At the harmonic transition-state theory on rev-vdW-DF2 level, the reaction MoHCp(CO)3* → MoHCp(CO)2* + CO* on Mo(110) precovered with 11.4 O per nm² (periodic surface cell of 1.75 square nanometres) (remark: this method missed its lab check on clean surfaces' barriers; a bond is so stretched that an adsorbate may be little more than its pieces; it may split as it lands; the layer has a lower arrangement that the search missed; may be too fast, as any rise to the separated fragments isn't counted) shows a lg(k_fwd/s⁻¹) at 200 °C of 7.5, a lg(k_fwd/s⁻¹) at 300 °C of 8.4 and a lg(k_fwd/s⁻¹) at 400 °C of 9.0. According to harmonic transition-state theory on rev-vdW-DF2, bond scission in AlH(CH3)2* forming Al(CH3)2* + H* on Al-terminated θ-CuAl2(001) after preadsorption of 9.6 Cl atoms nm⁻² (periodic surface cell of 1.46 square nanometres) (remark: this method missed its lab check on clean surfaces' barriers; the surface itself rearranges; the layer rearranges into a higher form than its reference, and a lower one may exist; the layer has a lower arrangement that the search missed; may include a further rebuilding of the surface) has a lg(k_fwd/s⁻¹) at 200 °C of 9.7, a lg(k_fwd/s⁻¹) at 300 °C of 10.2 and a lg(k_fwd/s⁻¹) at 400 °C of 10.5. According to harmonic transition-state theory on RPBE//rev-vdW-DF2, CH2N(CH2)CH2CH2N(ads) → CH2CH2N(CH2)CH2(ads) + N(ads) on Al-terminated Ni2Al3(10-11) has a lg(k_fwd/s⁻¹) at 200 °C of 0.7, a lg(k_fwd/s⁻¹) at 300 °C of 3.0, a lg(k_fwd/s⁻¹) at 400 °C of 4.6 and a log10 of the site-normalized backward rate constant in s⁻¹ at unit coverages, 300 °C of -4.7. At the harmonic transition-state theory on optB88-vdW//rev-vdW-DF2 level, the reaction Ni(tmeda)Cl2* → Ni(CH3N(CH2)CH2CH2N(CH3)CH3)Cl2* + H* on Al/Ni-terminated NiAl(110) precovered with 11.0 H per nm² (1.64 nm² cell, tmeda: tetramethylethylenediamine) (remark: the same calculation in rev-vdW-DF2 missed its lab check on clean surfaces' barriers; may be too fast, as any rise to the separated fragments isn't counted) shows a lg(k_fwd/s⁻¹) at 200 °C of -4.6, a lg(k_fwd/s⁻¹) at 300 °C of -1.7 and a lg(k_fwd/s⁻¹) at 400 °C of 0.4. At the harmonic transition-state theory on rev-vdW-DF2 level, the elementary step BH2OC(CF3)(CHC(CF3)(O))* → BHOC(CF3)(CHC(CF3)(O))* + H* over the Ir(111) slab (remark: this method missed its lab check on barriers; a bond is so stretched that an adsorbate may be little more than its pieces; a lower, chelated state may have been missed; the path may not begin at the reactant's pose; no saddle was found on the path) shows a lg(k_fwd/s⁻¹) at 200 °C of 12.9, a lg(k_fwd/s⁻¹) at 300 °C of 13.0 and a lg(k_fwd/s⁻¹) at 400 °C of 13.1. At the harmonic transition-state theory on rev-vdW-DF2 level, the reaction Si2H6* → 2 SiH3* on Co/Si-terminated CoSi(100) precovered with 1.9 (EtCp) per nm² (periodic surface cell of 1.56 square nanometres) (remark: this method missed its lab check on clean surfaces' barriers; it may split as it lands; the barrier may be too high, as the path starts above the reactants' lowest state; a lower path, on which other bonds change too, may exist) shows a lg(k_fwd/s⁻¹) at 200 °C of -1.3, a lg(k_fwd/s⁻¹) at 300 °C of 1.1 and a lg(k_fwd/s⁻¹) at 400 °C of 2.8. According to harmonic transition-state theory on RPBE//rev-vdW-DF2, the reaction TiO(CH3CH(CH3)O)2* → Ti(CH3CH(CH3)O)2* + O* on N/Ti-terminated TiN(100) has a lg(k_fwd/s⁻¹) at 200 °C of -10.0, a lg(k_fwd/s⁻¹) at 300 °C of -5.9, a lg(k_fwd/s⁻¹) at 400 °C of -3.0 and a log10 of the site-normalized backward rate constant in s⁻¹ at unit coverages, 300 °C of 8.2. At the harmonic transition-state theory on r2SCAN+rVV10//rev-vdW-DF2 level, the loss of one I atom from adsorbed SiH2I to the Si/Ti-terminated Ti5Si3(0001) surface, leaving SiH2* and I* (remark: the same calculation in rev-vdW-DF2 missed its lab check on barriers; run without spin, with rev-vdW-DF2's change with spin added; the program warned about an electronic state; a lower path, on which other bonds change too, may exist; a much lower path may exist; no saddle was found on the path) shows a lg(k_fwd/s⁻¹) at 200 °C of 2.0, a lg(k_fwd/s⁻¹) at 300 °C of 4.1, a lg(k_fwd/s⁻¹) at 400 °C of 5.5 and a log10 of the site-normalized backward rate constant in s⁻¹ at unit coverages, 300 °C of -5.2. According to harmonic transition-state theory on RPBE//rev-vdW-DF2, the reaction Ru(cod)(CO)3* → Ru(cod)(CO)2* + CO* on Ru(0001) precovered with 10.1 H per nm² (1.59 nm² cell, cod: 1,5-cyclooctadiene) (remark: a bond is so stretched that an adsorbate may be little more than its pieces; a ligand is bound by another atom than usual; the search may have missed a lower arrangement of the layer; may be too fast, as any rise to the separated fragments isn't counted) has a lg(k_fwd/s⁻¹) at 200 °C of 13.0, a lg(k_fwd/s⁻¹) at 300 °C of 13.0 and a lg(k_fwd/s⁻¹) at 400 °C of 13.0. According to harmonic transition-state theory on RPBE//rev-vdW-DF2, the reaction Si3H8* → SiH3SiH2SiH2* + H* on Si-terminated PtSi(011) (axes b < a < c) precovered with 5.1 F per nm² (1.58 nm² cell) (remark: it may split as it lands; the reactant is unbound in this method, so this means little) has a lg(k_fwd/s⁻¹) at 200 °C of 4.7, a lg(k_fwd/s⁻¹) at 300 °C of 6.0 and a lg(k_fwd/s⁻¹) at 400 °C of 6.8. According to harmonic transition-state theory on r2SCAN+rVV10//rev-vdW-DF2, the reaction SiH4* → SiH3* + H* on Rh(111) precovered with 11.9 F per nm² (1.01 nm² cell) (remark: the same calculation in rev-vdW-DF2 missed its lab check on clean surfaces' barriers; it may split as it lands; the slab's lower magnetic state isn't used) has a lg(k_fwd/s⁻¹) at 200 °C of 6.8, a lg(k_fwd/s⁻¹) at 300 °C of 7.8 and a lg(k_fwd/s⁻¹) at 400 °C of 8.6. At the harmonic transition-state theory on r2SCAN+rVV10//rev-vdW-DF2 level, Al(CH3)ClF* → AlClF* + CH3* on aluminum-terminated D0₂₃-phase ZrAl3(110) (remark: the same calculation in rev-vdW-DF2 missed its lab check on barriers) shows a lg(k_fwd/s⁻¹) at 200 °C of 8.5, a lg(k_fwd/s⁻¹) at 300 °C of 9.3, a lg(k_fwd/s⁻¹) at 400 °C of 9.8, a log10 of the site-normalized backward rate constant in s⁻¹ at unit coverages, 300 °C of 12.9 and a log10 of the fraction of gas-phase collisions with the surface that lead to reaction at 300 °C of 0.0.